Simulation summary

orthorhombic In₄PdNiBa₂ in #38 | r2SCAN | zz component of the Ni electric-field-gradient tensor in its principal axis system -2.50 ×10²¹ V/m² | asymmetry parameter of the electric field gradient at Ni 0.53 | magnitude of e²qQ/h at the Ni site 9.79 MHz | highest ν_NQR(Ni) 5.11 MHz | zz component of the Pd electric-field-gradient tensor in its principal axis system 7.47 ×10²¹ V/m² | asymmetry parameter of the electric field gradient at Pd 0.01
orthorhombic InBiO₃ in #62 | r2SCAN | zz component of the Bi electric-field-gradient tensor in its principal axis system 15.5 ×10²¹ V/m² | asymmetry parameter of the electric field gradient at Bi 0.21 | magnitude of e²qQ/h at the Bi site 158 MHz | highest ν_NQR(Bi) 26.3 MHz | zz component of the In electric-field-gradient tensor in its principal axis system 2.74 ×10²¹ V/m² | asymmetry parameter of the electric field gradient at In 0.80